DFT results

clean Mo(110), W atom (in ClW; bonded to Cl, and to 4 Mo of the surface) of reacted WCl5 (split into ClW (on Mo) and 4 × Cl (on Mo)), coverage 0.89 per nm² / r2SCAN+rVV10 (remark: other products may be lower) / W–Cl bond length: 2.29 Å / closest W–Mo contact distance to the surface: 2.46 Å / d_max(W–Mo_surf): 2.68 Å / height along the surface normal, measured from the adsorbate-free slab's topmost heavy atom: 1.9 Å
pristine p(2×2)-reconstructed Si(100) with buckled dimers, Ti atom (in Br3Ti; bonded to 3 Br, and to 4 Si of the surface) of reacted TiBr4 (split into Br3Ti (on Si) and Br (on Si)), coverage 0.85 per nm² / r2SCAN on r2SCAN+rVV10 geometries (remark: other products may be lower) / Bader charge on Ti in the ground state: 1.57 e
amorphous InGaZn4O7 capped with amorphous HfO2, Zn atom (bonded to 4 O at 1.91 to 2.09 Å; 2.5 Å into the amorphous InGaZn4O7 from the interface) in a stack / r2SCAN ΔSCF on HSE06 geometries (remark: atoms' shifts narrowly missed their lab check; one small model of the interface) / ΔE_B(Zn 2p) referenced to the average line position inside the a-InGaZn4O7 layer: -0.41 eV
α-As2Te3 [C2/m], interstitial Ru / DD-RSH-CAM / Ru–As nearest-neighbour bond length for charge +2: 2.38 Å / Ru–As nearest-neighbour bond length for charge 0: 2.42 Å